Computed values

Task: estimate the transition-state theory on r2SCAN+rVV10 result for one CO2 molecule in porous OSG (SiCOH) network of composition Si27C18O45H54 with three Si atoms for every two methyl groups (bottleneck of one cell, d(center–nearest atom) = 2.64 Å in the unperturbed host, guest–host d_min = 2.75 Å for C···H) (remark: not checked against measurements; the glass is a bond-switching model; one of the path's saddles is unconfirmed, so the barrier may be too low; a lower path may be missing; uncertain by an order of magnitude or more; a real film may be far more permeable).
Answer: decimal logarithm of the permeability P (mol m⁻¹ s⁻¹ Pa⁻¹) of that simulation cell in the dilute-gas limit at 200 °C -12.0 and decimal logarithm of the permeability P (mol m⁻¹ s⁻¹ Pa⁻¹) of that simulation cell in the dilute-gas limit at 400 °C -12.3

Task: estimate the transition-state theory on r2SCAN+rVV10 result for one Ar atom in compacted amorphous SiO2 (at the bottleneck of one simulation cell, within a ring of 8 Si and 8 O, centered 1.71 Å from the nearest atom of the unperturbed glass, shortest contact Ar···O 2.52 Å) (remark: not checked against measurements; the glass is a bond-switching model; uncertain by an order of magnitude or more; a real film may be far more permeable).
Answer: decimal logarithm of the permeability P (mol m⁻¹ s⁻¹ Pa⁻¹) of that simulation cell in the dilute-gas limit at 25 °C -48.9, decimal logarithm of the permeability P (mol m⁻¹ s⁻¹ Pa⁻¹) of that simulation cell in the dilute-gas limit at 200 °C -36.1, decimal logarithm of the permeability P (mol m⁻¹ s⁻¹ Pa⁻¹) of that simulation cell in the dilute-gas limit at 400 °C -29.6 and decimal logarithm of the permeability P (mol m⁻¹ s⁻¹ Pa⁻¹) of that simulation cell in the dilute-gas limit at 900 °C -23.1

Task: estimate the transition-state theory on r2SCAN+rVV10 result for one NH3 molecule in amorphous SiOCN with 11 at.% H (Si40O40N18C10H14 model) (remark: not checked against measurements; the glass is a bond-switching model; may hold only below about 10^1 Pa; uncertain by an order of magnitude or more; a real film may be far more permeable).
Answer: common logarithm of the infinite-dilution permeability in mol m⁻¹ s⁻¹ Pa⁻¹ at T = 25 °C (median of 5 supercells) -23.9

Task: estimate the transition-state theory on r2SCAN+rVV10 result for one CO molecule in hydrogenated amorphous silicon carbide (a-SiC:H, 42 at.% H, Si40C44H60 cell) (at the bottleneck of one simulation cell, in a ring of 9 Si and 9 C, centered 1.53 Å from the nearest atom of the unperturbed glass, shortest contact C–H 1.86 Å) (remark: not checked against measurements; the glass is a bond-switching model; for the intact gas, which may also react with the glass; a lower path may be missing; uncertain by an order of magnitude or more; a real film may be far more permeable).
Answer: decimal logarithm of the permeability P (mol m⁻¹ s⁻¹ Pa⁻¹) of that simulation cell in the dilute-gas limit at 25 °C -48.3, decimal logarithm of the permeability P (mol m⁻¹ s⁻¹ Pa⁻¹) of that simulation cell in the dilute-gas limit at 200 °C -36.3 and decimal logarithm of the permeability P (mol m⁻¹ s⁻¹ Pa⁻¹) of that simulation cell in the dilute-gas limit at 400 °C -30.2